Calculated properties

## IrO2 (P42/mnm), He trapped at a vacancy of O, He next to 5 O and 2 Ir
r²SCAN results
shortest He-O distance: 1.98 Å
shortest He-Ir distance: 2.23 Å
distance of He from the nearest ideal O site (a vacated one): 1.52 Å